baddeleyite-type HfO2, Ta_i defect, total magnetic moment 1 μB for q = -2 and 0 μB for q = -3 | HISS (remark: one charge is never the lowest (negative U); the host also self-traps holes; such values missed their lab check) | vertical PL energy, valence band hole captured by the defect at q = -3 5.56 eV